First-principles data

- tetragonal V5Ru4Co (P4/mmm), -1.5% (001) biaxial strain: r2SCAN D(E) averaged from about 0.2 eV below to about 0.2 eV above E_F 0.947 states/eV per atom, DOS spin polarization near E_F 67.80 %, max. atomic spin moment m_s 1.532 μ_B, total energy per atom referenced to zero strain 6.688 meV atom⁻¹, ⟨σ_∥⟩ (tension positive) -5.020 GPa
- Nb3B2 (P4/mbm), +1.2% biaxial strain in the (001) plane: BEEF-vdW D(E) averaged from about 0.2 eV below to about 0.2 eV above E_F 0.274 states/eV per atom
- Cu3TaSe4 (I-42m): vdW-DF2 (remark: doubtful) hole eff. mass (directional harmonic avg.) 1.937 m0
- C10H16N2O3S4 (C2/c): r²SCAN+D3(BJ) (remark: without LO-TO splitting) top zone-centre optical mode 3267 cm⁻¹
- rhombohedral La2SnBr2 (R-3m): r²SCAN+D3(BJ) conduction-band effective mass 0.39 m0
- ThSi2-type yttrium disilicide (I4_1/amd): LDA formation energy from the elements -0.62 eV per atom
- trigonal Ba5V5O14 (P-3m1), +1% (0001) biaxial strain: PBEsol (remark: doubtful) volume 14.3 Å³/atom
- orthorhombic SrAg2Pd (Cmcm): MS-B86bl D(E) averaged from about 0.2 eV below to about 0.2 eV above E_F 0.325 states/eV per atom
- triclinic Sc2InB2N5 (P-1): N12 (remark: doubtful) conduction-band effective mass 0.92 m0
- tetragonal SbSeO (I4/mmm), same cell size and shape as SbSO: r2SCAN nearest-neighbor distance averaged over all atoms 2.266 Å, average Se-site bond length (first coordination sphere) 2.283 Å
- triclinic C8H7BrS2 (P-1): rVV10 theoretical minimum vertical band gap 1.149 eV
- Heusler MnCo2Si (Fm-3m), -2.4% (001) biaxial strain: PET-OMat-S (machine-learned potential) total energy per atom referenced to zero strain 8.711 meV atom⁻¹, ⟨σ_∥⟩ (tension positive) -4.724 GPa